| Compound | Space group | Case | Functional | Remark | Result |
|---|---|---|---|---|---|
| MoSi2 | I4/mmm | La on Mo's site, rich limits set by the pure elements or spontaneous vacancies, ignoring other compounds | DFT (r2SCAN) | not checked against measurements; may not be converged with the cell's size | solution energy of La under Mo-rich conditions, relative to bulk La 7.30 eV; solution energy of La under Si-rich conditions, relative to bulk La 5.88 eV |
| MoP (molybdenum phosphide) | P-6m2, hexagonal | interstitial Mn atom (Mn(i)) | PBEsol on r2SCAN geometries | not checked against measurements | E_sol(Mn) vs. bulk Mn 3.79 eV |